r2SCAN+U predicts that Mn5Cr(PO4)6 in No. 1 has a CBM effective mass of 1.20 m0.
r2SCAN+rVV10 shifted to the HSE06 gap gives ordered SnSe0.5S1.5 in No. 6 a calculated energy difference ΔE (absorption onset minus band gap) of 0.55 eV, a direct-transition absorption onset at α = 10 × 10⁴ cm⁻¹ of 2.72 eV, an α at 589 nm (direct transitions only) of 0.50 per μm and an ideal PCE at 0.5 μm absorber thickness (direct transitions only) of 14.7 %.
DFT (r2SCAN) gives CaIr2Al2 in No. 129 an intraband plasma frequency of 3.83 eV, a Fermi-surface rms average of vF of 5.57 ×10⁵ m/s, an interconnect figure of merit ρλ of 19.9 ×10⁻¹⁶ Ω m², an ωp,min of 2.41 eV, a maximum plasma frequency of 4.36 eV and a ρλ along the most favorable axis of 15.5 ×10⁻¹⁶ Ω m².
r2SCAN+rVV10 gives TlAg2InCl6 in No. 146 a Tl 6s orbital occupancy per atom of 2.0, a VBM-referenced center of mass of the occupied Tl 6s partial DOS of -3.56 eV, a Tl 6p orbital occupancy per atom of 0.7, an Ag 4d orbital occupancy per atom of 9.9, a VBM-referenced center of mass of the occupied Ag 4d partial DOS of -1.94 eV and an In 5s orbital occupancy per atom of 0.8.